compound & symmetry & system & theory & remark & result \\
\hline
amorphous InZnO_x (In/Zn = 1/1) & - & Zn atom (bonded to 4 O; 3.75 Å from the defect) at an O vacancy (charge 0; the missing O was bonded to 1 In and 3 Zn; nearest metals In at 1.7 Å, Zn at 1.7 Å, Zn at 1.7 Å, Zn at 2.6 Å and Zn at 3.3 Å) & DFT (r2SCAN) & such values missed their lab check; a learned potential made the glass & ⁶⁷Zn NQCC (C_Q) -18.8 MHz; EFG asymmetry parameter η 0.64 \\
the reactant complex of the gas-phase reaction Si(CH3)2(N(CH3)2)2 + cyclo[OSiH2OSiH2OSiH2] → Si(CH3)2(N(CH3)2)(OSiH2OSiH2OSiH2N(CH3)2) & - & singlet; second reactant: a molecular model of a siloxane ring of three Si; surface modeled: silica & PW6B95-D3(BJ)//ωB97X-D3(BJ) & not checked against measurements & enthalpy relative to the separated reactants at 298 K -25.7 kJ mol⁻¹ \\
anatase-type TiO2 containing 1 oxygen vacancy and 2 Ti-site La for every 24 formula units & - & lowest-energy configuration found, zero stress, space group Pmm2, ideal anatase axes a ≤ b & PBEsol on r²SCAN+rVV10 geometries & this method missed its lab check; the anatase cell is partly reconstructed; its symmetry isn't settled & high-frequency dielectric constant along a 6.51; ion-clamped dielectric constant along b 6.35; electronic (ion-clamped) permittivity along c 6.02 \\
B2H6 on the hydroxylated (-111) facet of monoclinic-phase ZrO2 bearing 4.5 bridging OH nm⁻² & - & molecularly adsorbed at 0.75 per nm² & HSE06-D3//r²SCAN+rVV10 & not checked against measurements; at best metastable, as a reacted form is lower in r2SCAN+rVV10 & E_ads (negative for stable adsorption) -0.60 eV \\
zinc-blende InAs & F-43m & interstitial Ar, with the pure elements as reservoirs & rev-vdW-DF2 with HSE06 band edges & a lower state may be missing; not checked against measurements & midgap formation energy 2.98 eV; stable charge state q at midgap E_F 0.00 e \\
non-crystalline SiO2 with 4.1 surface OH groups per square nanometer & - & inhibitor layer of methanesulfonic acid (bound by MeSO3H + OH* → CH3SO3* + H2O), supercell area of 1.45 nm² & r²SCAN+rVV10 & this method missed its lab check on layers' densities and losses; one patch of a glass that a learned potential made; the slab has a lower form & areal density at saturation (limit: no sites left, or further molecules bound more than 0.7 eV less strongly than the first) 3.4 molecules per nm² \\
one Sn atom on free-standing monolayer h-BN with a four-atom hole (one B and its three neighbours) & - & where it lands & r²SCAN+rVV10 & this method missed its lab check & perpendicular distance from the mid-plane of the sheet 1.78 angstrom \\
Ni2Al3 & P-3m1 & Ni vacancy & DFT (r2SCAN) & this method missed its lab check on diffusion in compounds & effective energy of formation of the defect at 300 °C, stoichiometric crystal 0.82 eV \\
surface reaction TaNBr4(a) → TaNBr3(a) + Br(a) on the N termination of ε-TaN(10-11) & - & - & rev-vdW-DF2 & this method missed its lab check & barrier height from the adsorbed reactant to the transition state 0.18 eV \\
YPtGe & Pnma & r2SCAN structure, axes b < a < c & DFT (r2SCAN) & - & ρ₀λ product along a (constant mean free path approximation) 21.0 ×10⁻¹⁶ Ω m²; ρλ along the b axis at constant λ 12.0 ×10⁻¹⁶ Ω m²; c-axis ρ₀λ figure of merit in the constant-mean-free-path approximation 24.4 ×10⁻¹⁶ Ω m²; ρλ product (constant mean free path, from the direction-averaged conductivity) 17.5 ×10⁻¹⁶ Ω m² \\
non-crystalline HfO2 with 6.7 surface OH per nm² & - & reaction O-H* + HfCl4 → O-HfCl3* + HCl (first ligand exchange), surface supercell of 1.19 nm² & transition-state theory on r²SCAN+rVV10 & this method missed its lab check on barriers; one patch of a glass that a learned potential made; the products lie above the transition state & log10(k/s⁻¹) from the adsorbed state at 100 °C -2.2; log10(k/s⁻¹) from the adsorbed state at 200 °C 0.9; log10(k/s⁻¹) from the adsorbed state at 300 °C 2.8; log10(k/s⁻¹) from the adsorbed state at 400 °C 4.2 \\
bare (111)-oriented iridium surface & - & reacted SiCl4 (split into Cl3Si (on Ir) and Cl (on Ir)), adsorbate coverage of 0.98 per nm² & r²SCAN on r²SCAN+rVV10 geometries & other products may be lower & adsorbate-modified work function 5.46 eV \\
InGaZnO4 (amorphous, quench rate = 270 K/ps) & - & O atom (bonded to 2 In and 2 Ga; 3.16 Å from the defect) at an O vacancy holding one H (charge -1; as H on metal; the missing O was bonded to 2 In and 1 Ga; nearest metals Zn at 1.7 Å, In at 2.0 Å, In at 2.5 Å, Zn at 3.0 Å and Ga at 3.5 Å) & DFT (r2SCAN) & such values missed their lab check; a learned potential made the glass; it may ionize in a larger cell; metals trap two of the electrons, and in HSE06 such forms are almost never as stable as charge +1 & oxygen-17 quadrupolar coupling C_Q 3.40 MHz; EFG asymmetry parameter η 0.58 \\
bare (111)-oriented copper surface & - & surface Cu atom (bonded to 9 Cu, and to C and Fe of the adsorbate; level with the adsorbate-free surface's top heavy atom; one of 2 alike) beside reacted Fe(CO)5 (split into C4FeO4 (on Cu) and CO (on Cu)), adsorbate coverage of 1.14 per nm² & r²SCAN ΔSCF on r²SCAN+rVV10 geometries & its lab check passed, but had no case like this; other products may be lower & Cu 2p3/2 BE (vs. E_F, one-point calibration to experiment) 932.96 eV; ΔE_B(Cu 2p3/2) relative to the substrate line 0.16 eV; ΔBE_initial(Cu 2p3/2) vs. substrate peak 0.23 eV; final-state contribution to the Cu 2p3/2 core-level shift relative to the substrate peak -0.07 eV \\
the gas-phase ion-pair formation e⁻ + Rh(PH3) → Rh⁻ + PH3⁺ + e⁻ & - & - & CCSD(T)//ωB97X-D3(BJ) & not checked against measurements; an atom's spin-orbit lowering may be too small & 0 K thermochemical threshold energy 10.51 eV \\
gaseous isopropoxodimethylaluminium dimer ([AlMe2(OiPr)]2) & - & C atom (bonded to 3 H and C; one of 4 alike), isolated gas-phase molecule & r²SCAN+rVV10 & - & internuclear distance of the carbon-hydrogen bond 1.09 angstrom; C–C bond length 1.52 angstrom \\
GaN (wurtzite), Zn content 4.17% and Ti content 4.17% of cation sites & - & σ = 0, single SQS configuration, Ga44Zn2Ti2N48 & r²SCAN+rVV10 & - & average AIM (Bader) charge of Ga 1.67 e; average AIM (Bader) charge of Zn 1.12 e; average AIM (Bader) charge of Ti 2.05 e; average AIM (Bader) charge of N -1.66 e \\
amorphous InGaO_x (In/Ga = 1/5) & - & Ga atom (bonded to 4 O; to 5 O without the defect; 2.18 Å from the defect) at an O vacancy holding one H (charge +1; as H on metal; the missing O was bonded to 3 Ga; nearest metals Ga at 1.8 Å, Ga at 1.8 Å, Ga at 2.2 Å, Ga at 3.5 Å and Ga at 3.9 Å) & DFT (r2SCAN) & not checked against measurements; a learned potential made the glass; without the cell's charged background, about 0.2 eV higher per unit of positive charge; with the core hole its sign may differ & initial-state Ga 1s core-level binding energy shift relative to the Ga average in the defect-free film 0.36 eV; initial-state Ga 1s core-level binding energy shift relative to the same atom in the defect-free structure 0.55 eV \\
free-standing Hf0.5Zr0.5O2 slab (parent phase: monoclinic P21/c, orientation: (010), cation layers: 6) & - & alternating planes of hafnium and zirconium, uptake of 1 NH3 per 27 Å² cell on each face & PBEsol on r²SCAN+rVV10 geometries & not checked against measurements; sensitive to the arrangement of H & absolute value of the vacuum-level discontinuity across the film 0.03 eV \\
the aqueous equilibrium [TiF5(OH)]²⁻ + HF ⇌ [TiF6]²⁻ + H2O & - & - & r²SCAN-D4/SMD//B3LYP-D4 with no outer waters & not checked against measurements, and ωB97M-V/SMD's mean absolute error on binding constants is 8.1 log units & log K_eq at 25 °C 11.5 \\
a-Al2O3/SnO(001) & - & Sn atom (bonded to 4 O at 2.07 to 2.15 Å and 1 Al at 2.66 Å; 2.0 Å into the SnO from the interface) in a stack & PBEsol ΔSCF on HSE06+D3(BJ) geometries & atoms' shifts narrowly missed their lab check; one small model of the interface & tin 3d binding energy minus its average over the interior of the SnO 0.58 eV; tin 3d binding energy shift excluding final-state effects, measured from the average line inside the SnO 0.45 eV; core-hole screening contribution to the Sn 3d shift with respect to the average line in the interior of the SnO 0.13 eV \\
C at the Σ5 (210)[001] symmetric tilt grain boundary in bcc Nb & - & one solute atom per 0.98 nm² & DFT (PBEsol) & the same calculation in r2SCAN missed its lab check & lowest segregation energy, referenced to an interstitial site in bulk Nb (negative values favour segregation) -0.95 eV \\
the reaction Rh(CH2CHCH2)3* + O* → Rh(CH2CHCH2)2* + CH2CH(CH2)O* on Rh(211) & - & - & harmonic transition-state theory on RPBE//rev-vdW-DF2 & a much lower path may exist; only an estimate, as no saddle converged & log10 of the forward rate constant in s⁻¹ at 200 °C, per site at unit coverages -0.6; log10 of the forward rate constant in s⁻¹ at 300 °C, per site at unit coverages 1.8; log10 of the forward rate constant in s⁻¹ at 400 °C, per site at unit coverages 3.6; log10 of the reverse rate coefficient in s⁻¹ per surface site at 300 °C, for unit coverages of the reacting species 4.1 \\
4H-SiC & P63mc & Ga on C's site, 4H polytype, hexagonal (h) C site, charge +2, 3 unpaired electrons & DFT (r2SCAN) & - & radial distance R of the 3 nearest Si atoms from Ga 2.24 angstrom; k_stretch(Ga–Si) for the 3 nearest Si atoms 11.2 eV/Å²; Ga–Si distance (4th nearest Si atom) 2.25 angstrom; k_stretch(Ga–Si) for the 4th nearest Si 10.4 eV/Å² \\